Crystal & System & Method & Pt 5d share of the orbital emptied by vertical ionization [%] & O 2p share of the orbital emptied by vertical ionization [%] & C 2p share of the orbital emptied by vertical ionization [%] & H 1s share of the orbital emptied by vertical ionization [%] & Root-mean-square radius of the orbital emptied by vertical ionization [Å] \\
\hline
gaseous PtMe3(OH) & name: hydroxotrimethylplatinum & ωB97M-V//ωB97X-D3(BJ) & 47 & 31 & 9 & 5 & 1.7 \\